Simulation summary

Compound & Symmetry & Case & Method & Remark & Result \\
\hline
aqueous-phase deprotonation step [Pt(C3H2O4)(H2O)2] → [Pt(C3H2O4)(OH)(H2O)]⁻ + H⁺ & - & ligand, in any protonation state: malonate & ωB97M-V/SMD//B3LYP-D4 with 12 explicit outer waters & this method missed its lab check; the method's mean absolute error on like measurements is 1.6 log units & ionisation constant pKa at 25 °C 6.8; standard Gibbs free energy of reaction at 25 °C 38.6 kJ mol⁻¹ \\
amorphous In-Ga-Zn oxide (In:Ga:Zn = 1:1:2) & - & O atom (bonded to 1 In, 1 Ga and 2 Zn; 3.48 Å from the defect) at interstitial H (charge +1; as a hydroxyl; nearest metals Zn at 2.4 Å, In at 2.6 Å, In at 2.7 Å, Zn at 2.9 Å and Zn at 3.0 Å) & DFT (r2SCAN) & such values missed their lab check; a learned potential made the glass & C_Q (e²qQ/h) of ¹⁷O -1.49 MHz; η (EFG) 0.34 \\
amorphous multicomponent oxide with In, Ga and Zn cations in a mole ratio of 4:1:1 & - & O atom (bonded to 2 In and 1 Zn; to 3 In and 2 Zn without the defect; 3.03 Å from the defect) at an O vacancy (charge +2; the missing O was bonded to 2 In and 1 Zn; nearest metals In at 2.3 Å, Zn at 2.4 Å, In at 2.6 Å, Zn at 2.9 Å and In at 3.1 Å) & LAK on r²SCAN geometries & such values missed their lab check; a learned potential made the glass & C_Q (e²qQ/h) of ¹⁷O -2.67 MHz \\
elementary step IrF6* → IrF5* + F* on H-covered Ir(211) with 5.5 preadsorbed H atoms per nm² & - & lateral cell area: 1.09 nm² & harmonic transition-state theory on r²SCAN+rVV10//rev-vdW-DF2 & the same calculation in rev-vdW-DF2 missed its lab check on clean surfaces' barriers; may be too fast, as any rise to the separated fragments isn't counted & log10(k_1/s⁻¹), forward step, T = 200 °C 11.0; log10(k_1/s⁻¹), forward step, T = 300 °C 11.2; log10(k_1/s⁻¹), forward step, T = 400 °C 11.4; log10 γ (reaction probability per gas-phase collision with the surface, no blocking by the layer, 300 °C) 0.0 \\
the gas-phase ligand exchange Ni(dmap)2 + AlH3 → NiH(dmap) + AlH2(dmap) & - & dmap: 1-dimethylamino-2-propoxide & r²SCAN-D4//ωB97X-D3(BJ) & not checked against measurements & H(products) − H(reactants) at 298 K -54.3 kJ mol⁻¹ \\
amorphous ternary oxide containing indium and gallium in a mole ratio of 1 to 5 & - & metal with a share of the trapped electrons at an O vacancy holding one H (charge -1; with two electrons trapped on metals) & LAK on r²SCAN geometries & such values missed their lab check; a learned potential made the glass; some sites may ionize in a larger cell; some sites aren't minima in HSE06; some sites include a lasting rearrangement of the glass; most sites are probably less stable than at charge +1 & mean magnitude of the ⁷¹Ga quadrupole coupling constant C_Q over the 6 sites bonded to 4 O 18.2 MHz \\
outward diffusion of F at the Al-terminated NiAl(100) surface & - & the most weakly bound atom of an adsorbed layer of 4.5 F atoms/nm² (3 per cell), with the others left on the surface, from its most stable site up to 2.15 Å deep to that on the surface & r²SCAN+rVV10 + harmonic transition-state theory on rescaled rev-vdW-DF2 geometries and vibrations & not checked against measurements; metastable, as a structure with another adatom moved lies lower; a lower minimum on the inner side makes the barrier from there higher; the saddle leads to a state with another adatom moved & log₁₀ k (T = 200 °C, k in s⁻¹) 5.0; log₁₀ k (T = 300 °C, k in s⁻¹) 6.4; log₁₀ k (T = 400 °C, k in s⁻¹) 7.4 \\
amorphous ternary oxide containing indium and zinc in a mole ratio of 5 to 1 & - & In atom (bonded to 6 O; to 5 O without the defect; 2.73 Å from the defect) at an O vacancy (charge +2; the missing O was bonded to 3 In and 1 Zn; nearest metals In at 2.2 Å, In at 2.3 Å, Zn at 2.7 Å, In at 2.7 Å and In at 3.4 Å) & HSE06 on r²SCAN geometries & such values missed their lab check, which had only other elements; a learned potential made the glass & ¹¹⁵In nuclear quadrupole coupling constant (C_Q) 290 MHz \\
AlN & P63mc & O on N's site at the threading edge (a-type) dislocation, Burgers vector 1/3⟨11-20⟩, line along [0001], glide plane (1-100), core structure: 4 ring, one defect per 10.0 Å of line & DFT (r2SCAN) & not checked against measurements & charge transition level ε(+1/0) at the dislocation core, relative to the bulk VBM 2.55 eV; charge transition level ε(+1/-1) in the bulk, relative to the VBM 4.61 eV \\
Si–N bond cleavage by aqueous HF2⁻ in the silicon nitride cluster model Si(OH)3-NH2 & - & associative pathway, 4 additional explicit waters, etchant concentration 1 mol/L & r²SCAN-D4/SMD//B3LYP-D4 & this method missed its lab check; the change with temperature is unreliable; ωB97M-V's Si-N barriers are far below those from measured etch rates & log10 of the Eyring rate constant per bond (s⁻¹) at 80 °C and 1 M etchant 9.7 \\
amorphous In-Ga-Zn oxide (In:Ga:Zn = 1:1:4) & - & In atom (bonded to 6 O at 2.13 to 2.34 Å), defect-free, quenched sample 5 & r²SCAN with semicore states & such values missed their lab check, which had only other elements; a learned potential made the glass & ¹¹⁵In nuclear quadrupole coupling constant (C_Q) -114 MHz \\
bare TiN(100) & - & N atom (in C4H10N; bonded to 2 C, and to Ti of the surface) of the adsorbed product of the step SiH2(NEt2)2 → SiH2(NEt2)* + NEt2*, coverage 0.86 per nm² & r²SCAN ΔSCF on r²SCAN+rVV10 geometries & not checked against measurements; the program warned about the relaxation's electronic state; the product may have lower forms; the hole is probably overscreened in this small cell & core-level N 1s binding-energy shift (relative to N bonded to 2 C and Si in gaseous SiH2(NEt2)2, after adding the adsorbate-free surface's work function) -2.98 eV; final-state (screening) part of the N 1s shift (relative to N bonded to 2 C and Si in gaseous SiH2(NEt2)2, after adding the adsorbate-free surface's work function) -2.48 eV \\
zircon-type ZrSiO4 & - & Pt atom occupying a Si lattice site & r²SCAN with HSE06 band edges & spin-orbit coupling matters here, and is left out; less sure for a partly filled d or f shell; the host's gap may be too narrow & (+1/+2) CTL above the VBM 0.77 eV; (+1/+2) CTL below the CBM 5.68 eV; (0/+1) CTL above the VBM 1.81 eV; (0/+1) CTL below the CBM 4.64 eV; (-1/0) CTL above the VBM 3.15 eV; (-1/0) CTL below the CBM 3.30 eV \\
the gas-phase protolysis SiHCl2OCH3 + CH3OH → SiCl2(OCH3)2 + H2 & - & - & ωB97X-D3(BJ) & - & bond length r(Si–H) (reactant 1, reacting bond) 1.47 angstrom; Si–H Mayer bond order in the first reactant (reacting bond) 0.96; Hirshfeld atomic charge on silicon in reactant 1 0.41 e; H–O interatomic distance for the bond undergoing reaction in the second reactant 0.96 angstrom; second-reactant Mayer bond order for the H–O bond that undergoes reaction 0.98 \\
HfZrO4 & Pc & Ga on Hf's site next to W on Hf's site, polar orthorhombic phase, Hf and Zr in alternate (001) planes, charge 0, spin 1/2, about C1 symmetry, nucleus: Hf with 7 O at 2.02 to 2.27 Å, 3.77 Å from the atom with the most spin & hybrid DFT (HSE06) & - & ∫(ρ↑ − ρ↓) dV over the atom's Voronoi cell 0.003 electrons; d-orbital spin population in the atom's PAW sphere 0.002 electrons \\
Mo2C & Pbcn & Cr migration by the vacancy mechanism, on Mo's site, paired with a vacancy of Mo, axes a < c < b & optB86b-vdW on r²SCAN geometries & not checked against measurements; activation energies built on it missed their lab check & migration energy along [100] 2.64 eV; upper bound on the migration barrier within the (010) plane 2.68 eV; upper bound on the 3D migration barrier 2.69 eV; highest saddle-point energy for solute jumps, relative to the most stable solute–vacancy pair 2.39 eV \\
reaction 23 Mo2N(s) + Mo(C6H6)2(g) → 12 Mo2C(s) + 23 MoN(s) + 6 H2(g) & - & - & rev-vdW-DF2 & this method missed its lab check, putting depositions too far uphill & E_elec(products) − E_elec(reactants) -8.66 eV; ΔG at 200 °C with each gas at 1 bar -11.52 eV; ΔG at 300 °C with each gas at 1 bar -11.82 eV; ΔG at 400 °C with each gas at 1 bar -12.11 eV \\
monoclinic HfO2(-111) after fluorination to a coverage of 18.3 F/nm² & - & one impact of a neutral 50 eV Ar atom, incident at 75° from the normal, on a line that passes 1.62 Å from F 0.6 Å above the top and 1.93 Å from F 1.8 Å above the top, slab at 0 K & r²SCAN molecular dynamics & not checked against measurements; one trajectory, not a mean & kinetic energy of the scattered Ar 37.44 eV; fraction of incident energy retained by the reflected Ar 74.9 %; angle between the outgoing direction of the reflected Ar and the surface normal 68 °; angle between the incident and final velocities of the scattered Ar 40 ° \\
β-Si3N4(0001) (clean surface) & - & etch step Br2(g) → Br (on 1 N and 1 Si) + Br (on 1 Si) (Br2 breaking its Br-Br bond), 1.50 nm² slab model & r²SCAN+rVV10 & the surface is metastable, as it has a lower form & TS bond distance of the Br–Br bond cleaved in the reaction 2.37 angstrom \\
otherwise H-covered diamond(110) & - & reaction SiH3* → SiH2* + H* (decomposition of an adsorbed fragment; the group's H moves to a surface C atom that is bonded to its site) at two bonded surface atoms (C-SiH3 and bare C), 1.07 nm² cell & r²SCAN+rVV10 & this method missed its lab check on barriers; the reference surface relaxed to a lower form & barrier height ΔE‡ 1.01 eV; E_a,rev 1.10 eV \\
adsorbate-free Cu(100) & - & surface Cu atom (bonded to 8 Cu, and to Cl of the adsorbate; 0.1 Å above the adsorbate-free surface's top heavy atom; one of 6 alike) beside reacted Si2Cl6 (split into Cl5Si2 (on Cu) and Cl (on Cu)), coverage = 0.99/nm2 & RPBE ΔSCF on r²SCAN+rVV10 geometries & its lab check passed, but had no case like this; other products may be lower & Cu 2p3/2 binding energy (referenced to the Fermi level, calibrated to one measured line) 932.48 eV; Cu 2p3/2 binding energy shift relative to the substrate peak -0.33 eV \\
non-crystalline Ga2O3 & - & O atom (bonded to 3 Ga; 2.82 Å from the defect) at interstitial H (charge -1; as H on metal; nearest metals Ga at 1.6 Å, Ga at 2.0 Å, Ga at 3.1 Å, Ga at 3.6 Å and Ga at 3.6 Å) & DFT (r2SCAN) & not checked against measurements; a learned potential made the glass; usually not the lowest form at this charge; without the cell's charged background, about 0.2 eV higher per unit of positive charge; with the core hole its sign may differ & initial-state O 1s core-level binding energy shift relative to the O average in the defect-free film -0.18 eV; change in the atom's initial-state O 1s binding energy on introducing the defect -0.17 eV \\
bixbyite In2O3 & - & N atom occupying an O lattice site, total magnetic moment 0 μB for q = +5 and 1 μB for q = +4 & DD-r²SCAN & it has rearranged away from the named sites; an unsure charge correction; the same atoms are lower as another defect; the host also self-traps holes; such barriers missed their lab check, and real ones can be far lower & classical hole-capture energy barrier from the crossing of the configuration-coordinate curves, initial charge +4 0.18 eV; Marcus barrier height for hole trapping at the defect with charge +4 0.17 eV \\
MoCl5* → MoCl4* + Cl* on Mo(321) with 7.2 × 10¹⁴ Cl atoms/cm² present beforehand & - & lateral cell area: 1.11 nm² & harmonic transition-state theory on optB88-vdW//rev-vdW-DF2 & the same calculation in rev-vdW-DF2 missed its lab check on clean surfaces' barriers; the barrier may be too high, as the path starts above the reactants' lowest state; the layer rearranges into a higher form than its reference, and a lower one may exist; any barrier to entering the layer is left out; no saddle was found on the path & log10 γ (reaction probability per gas-phase collision with the surface, no blocking by the layer, 300 °C) 0.0 \\
BSG (Si30B8O72, B:Si = 4:15) & - & reaction Si-O + HCl → Si-Cl + H-O of one molecule with one Si-O bond, for one 1.62 Å Si–O bond chosen for its low-energy transition state, attacked Si coordinated by 4 O, leaving O by 2 Si, Si–O–Si angle 127° & r²SCAN+rVV10 & this method missed its lab check on reaction energies; the glass is a bond-switching model & reaction free energy ΔG (T = 25 °C, p = 1 bar for each gas) 1.19 eV; reaction free energy ΔG (T = 400 °C, p = 1 bar for each gas) 1.76 eV; reaction free energy ΔG (T = 900 °C, p = 1 bar for each gas) 2.49 eV \\
Si2CN4 & Aea2 & Gd atom occupying a C lattice site & r²SCAN with HSE06 band edges & the host's gap may be too narrow; this method missed its lab check; 4f levels left out & (-1/0) CTL above the VBM 2.77 eV; (-1/0) CTL below the CBM 3.00 eV \\
tausonite (SrTiO3) & - & Pt atom occupying a Sr lattice site & DFT (r2SCAN) & this charge state isn't settled & Q_Bader(Pt), q = +6 1.84 e; Q_Bader(Pt), q = +5 1.66 e; Q_Bader(Pt), q = +1 1.20 e; Q_Bader(Pt), q = 0 0.78 e \\
amorphous Ga-Zn oxide (Ga:Zn = 1:5) & - & H atom (of a hydroxyl; nearest O at 1.012 and 1.54 Å; its O has Ga at 1.85 Å (which has 4 O), Zn at 1.93 Å (4 O)) at interstitial H (charge -1; as a hydroxyl; nearest metals Ga at 2.2 Å, Ga at 2.5 Å, Zn at 2.6 Å, Zn at 2.6 Å and Zn at 2.9 Å) & DFT (r2SCAN) & such values missed their lab check, which had only other elements; a learned potential made the glass; it may ionize in a larger cell; metals trap two of the electrons, and in HSE06 such forms are almost never as stable as charge +1 & ²H quadrupole coupling constant C_Q 0.167 MHz; η (EFG) 0.10 \\
ALD surface step BH3* + F* → BH2* + HF* on Ru(0001) with 11.8 nm⁻² of preadsorbed F & - & lateral cell area: 1.02 nm² & r²SCAN+rVV10//rev-vdW-DF2 & not checked against measurements; an adsorbed state may be short-lived & energy of reaction with all species adsorbed separately -0.89 eV \\
the product complex of the gas-phase silylation Al(CH3)2Cl + Si2Cl6 → Al(SiCl3)(CH3)Cl + SiCl3CH3 & - & singlet & r²SCAN-D4//ωB97X-D3(BJ) & not checked against measurements & ΔH_298 with respect to the isolated reactants -63.8 kJ mol⁻¹ \\
the third transition state in the aqueous cleavage of the Si-H bond of Si(SiH3)F2-H (a cluster model of silicon) by HF2⁻ with NH4⁺ & - & 3 further explicit waters, etchant at 1 mol/L, its parts already together, associative path; at this point: Si-H breaks and H transfer & ωB97M-V/SMD//B3LYP-D4 & - & Wiberg bond index of the Si–H bond to the leaving group 0.40; partial charge on the central Si from IAO population analysis 1.56 e; q_IAO(leaving H) -0.28 e \\
hydroxylated hexagonal La2O3(0001), with 10.0 OH per nm² & - & reaction OH* + tBuOH → OtBu* + H2O (surface group's replacement), 1.20 nm² cell & r²SCAN+rVV10 & - & zero-point energy correction to the adsorption energy before reaction 0.02 eV \\